First-principles data

DFT-PBE run on Zr2PdPtSi4 [Pm, monoclinic], 1 + 1 superlattice finished: density of states N(E) averaged over approximately E_F ± 0.4 eV = 0.325 states/eV per atom
DFT-PBEsol run on CoIr [P-6m2], 3 + 3 superlattice finished: net spin moment = 0.8 μ_B/atom
DFT-PBEsol run on Cd2ZnSeSTe [Pmm2, orthorhombic], 1 + 1 superlattice finished: effective mass of electrons = 0.06 m_0
DFT-PBE run on PdAuBi8 [C222, orthorhombic] finished: density of states N(E) averaged over approximately E_F ± 0.4 eV = 0.548 states/eV per atom